First-principles data

Al(111) grown on WSe2(0001) by r²SCAN+rVV10 → shortest nearest-neighbor distance across the interface 3.38 Å, interfacial dipole energy -0.149 eV
Cs2PbCl6(110) grown on Bi2Sn2O7(110) by r²SCAN+rVV10 → work of separation W_sep 0.474 J m⁻², shortest nearest-neighbor distance across the interface 2.91 Å, interfacial dipole energy -0.290 eV
PbTe(100) deposited on NaScO2(10-14) by r²SCAN+rVV10 with HSE06 band edges → valence-band offset (PbTe minus NaScO2) 2.53 eV, conduction-band offset (PbTe minus NaScO2) -2.87 eV
Fm-3m CaF2(111) on Fm-3m HgF2(111) by r²SCAN+rVV10 with HSE06 band edges → valence-band offset (CaF2 minus HgF2) -0.990 eV, conduction-band offset (CaF2 minus HgF2) 6.02 eV
Hf6BTe2 (P-62m) by r2SCAN meta-GGA → formation energy per atom -0.5 eV atom⁻¹
MgF2(100) grown on BeO2H2(001) by r²SCAN+rVV10 → work of separation W_sep 1.02 J m⁻², shortest nearest-neighbor distance across the interface 1.66 Å, interfacial dipole energy 1.10 eV
RbAgO(100) grown on CoAl2O4(111) by r²SCAN+rVV10 → work of separation W_sep 0.900 J m⁻², shortest nearest-neighbor distance across the interface 1.88 Å, interfacial dipole energy -2.09 eV
Fm-3m Au(111) on R-3 CaSnF6(11-20), fit 2 by r²SCAN+rVV10 (remark: this method failed a lab check: work of separation) → work of separation W_sep 0.390 J m⁻²